[a collision-limit estimate on ωB97M(2)//PBE0-D3(BJ)] gas-phase reaction RuCp(SiH3)(CO)2 → RuCp(SiH3)(CO) + CO (remark: not checked against measurements): common logarithm of an upper bound on the high-pressure-limit rate constant in s⁻¹ at 200 °C = -1.8, common logarithm of an upper bound on the high-pressure-limit rate constant in s⁻¹ at 300 °C = 1.7, common logarithm of an upper bound on the high-pressure-limit rate constant in s⁻¹ at 400 °C = 4.2
[a collision-limit estimate on ωB97M-V//PBE0-D3(BJ)] gas-phase reaction Mo(NEtMe)5 → Mo(NEtMe)4 + NEtMe (remark: not checked against measurements): common logarithm of an upper bound on the high-pressure-limit rate constant in s⁻¹ at 200 °C = 8.7, common logarithm of an upper bound on the high-pressure-limit rate constant in s⁻¹ at 300 °C = 10.7, common logarithm of an upper bound on the high-pressure-limit rate constant in s⁻¹ at 400 °C = 12.0
[a collision-limit estimate on ωB97M(2)//PBE0-D3(BJ)] gas-phase reaction Te(OH) → Te + OH (remark: not checked against measurements; spin-orbit coupling is treated only roughly): common logarithm of an upper bound on the high-pressure-limit rate constant in s⁻¹ at 200 °C = -12.6, common logarithm of an upper bound on the high-pressure-limit rate constant in s⁻¹ at 300 °C = -7.7, common logarithm of an upper bound on the high-pressure-limit rate constant in s⁻¹ at 400 °C = -4.2
[a collision-limit estimate on ωB97M-V//PBE0-D3(BJ)] gas-phase reaction Cu(hfac)2(PH3) → Cu(hfac)2 + PH3, hfac: hexafluoroacetylacetonato (remark: not checked against measurements): common logarithm of an upper bound on the high-pressure-limit rate constant in s⁻¹ at 200 °C = 12.9